SnSi6C in Pm
functional: HSE06
formation energy: 0.3 eV/atom

Sn3Ge8Pb in P3m1, -2.25% biaxial strain in the (11-20) plane, other dimensions held
functional: MACE-MPA-0 (machine-learned potential)
energy relative to the unstrained cell: 12.42 meV/atom
mean in-plane stress, positive in tension: -3.448 GPa